F3 In1 Mg1 (Pm-3m)
functional: r2SCAN+rVV10
shear modulus G: 41 GPa
Young's modulus (Y): 104 GPa

MAX-phase Ti2GaN
functional: r²SCAN
shear modulus G: 120 GPa
Young's modulus (Y): 292 GPa

Ca2MgCdZr2Ti2O12 (P42)
functional: r²SCAN
shear modulus G: 96 GPa
Young's modulus (Y): 246 GPa

Ir5BeZn2GaAl (P4mm)
functional: r²SCAN
shear modulus G: 114 GPa
Young's modulus (Y): 297 GPa

B1 La1 N2 (R-3c)
functional: r²SCAN
shear modulus G: 55 GPa
Young's modulus (Y): 147 GPa

Ca2 N1 Sn1 (Cmcm)
functional: r²SCAN
shear modulus G: 34 GPa
Young's modulus (Y): 85 GPa

Au1 In1 Nb9 (I4mm)
functional: r²SCAN
shear modulus G: 39 GPa
Young's modulus (Y): 109 GPa

Ge1 Pd8 (I4/mmm)
functional: r²SCAN
shear modulus G: 30 GPa
Young's modulus (Y): 85 GPa